Calculated properties

GaIn2N3 (Imm2) was studied in SOGGA11 (remark: doubtful: the gap is so narrow that the bands may be inverted), where its electron effective mass m* equals 0.05 mₑ.

Within rVV10, a freestanding sheet of AgBSe2 (P-1) (2-layer) is found to have an electron effective mass m* of 0.35 mₑ.

Within WC, CdBeZnHgTe4 (I-4) is found to have an electron effective mass m* of 0.08 mₑ.

Within DFT (PBEsol), NaLi3Mn2Br4Cl4 (Pm) (remark: doubtful) is found to have an electron effective mass m* of 1.82 mₑ.

AgAu3In4O8 (R-3m) was studied in mBJ, where its electron effective mass m* equals 0.53 mₑ.

Within DFT (PBEsol), KTl2AgH4 (Imm2) (remark: doubtful: the gap is so narrow that the bands may be inverted) is found to have an electron effective mass m* of 0.33 mₑ.

MgZn2Hg2S3Se2 (C2) was studied in N12, where its electron effective mass m* equals 0.11 mₑ.

Within DFT-LDA, NaSe (P63/mmc) (remark: doubtful: the gap is so narrow that the bands may be inverted) is found to have an electron effective mass m* of 0.13 mₑ.

HfSnGeSiO8 (Imm2) was studied in WC, where its electron effective mass m* equals 0.29 mₑ.

In3Al2P5 (C2) was studied in DFT (PBEsol), where its electron effective mass m* equals 0.12 mₑ.

Na2TeF6 (P312) was studied in TASK, where its electron effective mass m* equals 2.50 mₑ.

Within DFT (PBEsol), In2Al2GaP3S3 (Pmm2) is found to have an electron effective mass m* of 0.22 mₑ.

Within r2SCAN meta-GGA, Mg6Zn2Se5STe2 (Fmm2) is found to have an electron effective mass m* of 0.21 mₑ.

Mo2S3Te (Pmc21) was studied in r2SCAN+rVV10 (remark: doubtful), where its electron effective mass m* equals 0.63 mₑ.

Within DFT (PBEsol), TaNb3O10 (Pm) (remark: doubtful) is found to have an electron effective mass m* of 0.72 mₑ.

Within WC, Al2In2PAsSb2 (Amm2) (remark: doubtful: the gap is so narrow that the bands may be inverted) is found to have an electron effective mass m* of 0.08 mₑ.

Within DFT (PBEsol), BaSrNiH4 (Cmcm) is found to have an electron effective mass m* of 0.53 mₑ.

Ca2MgO3 (P-3m1) was studied in DFT (PBEsol), where its electron effective mass m* equals 0.66 mₑ.

Within BLYP+D3, lithium azide (C2/m) is found to have an electron effective mass m* of 1.41 mₑ.

Within HSE06 hybrid DFT, a sheet of CaSn2Br6 (C2/m) (1 layer) is found to have an electron effective mass m* of 0.44 mₑ.

Tl2AlGaSe4 (I-42m) was studied in BLYP, where its electron effective mass m* equals 0.34 mₑ.

KCl2F (P4/mmm) was studied in r2SCAN meta-GGA, where its electron effective mass m* equals 0.57 mₑ.

Mg2SnSiAs4 (I-4) was studied in MS2, where its electron effective mass m* equals 0.14 mₑ.

Within HLE17, a sheet of Sb6S4Se2Te3 (Cm) (2 layers) is found to have an electron effective mass m* of 0.18 mₑ.

Within r2SCAN+D3(BJ), a freestanding sheet of HfPt2S6 (R-3) (1L) is found to have an electron effective mass m* of 0.93 mₑ.

Within DFT (PBEsol), Ir2BiAsS2 (P21) (remark: doubtful) is found to have an electron effective mass m* of 0.57 mₑ.

Within rVV10, PbMn2Br6 (C2/m) is found to have an electron effective mass m* of 1.97 mₑ.

Within N12, BiSb5Se9 (P31m) (remark: doubtful: the gap is so narrow that the bands may be inverted) is found to have an electron effective mass m* of 0.14 mₑ.

Within r2SCAN meta-GGA, Na2LiPSe4 (I-4) is found to have an electron effective mass m* of 0.74 mₑ.

Within r2SCAN+D3(BJ), a freestanding sheet of MgS2C2O6F6 (R-3) (2-layer) is found to have an electron effective mass m* of 0.74 mₑ.

Within PBEsol+D3(BJ), Ba2Ca2Ag4Te3SF4 (I4mm) is found to have an electron effective mass m* of 0.24 mₑ.

Cs2KMoCl6 (Fm-3m) was studied in revTPSS (remark: doubtful), where its electron effective mass m* equals 2.13 mₑ.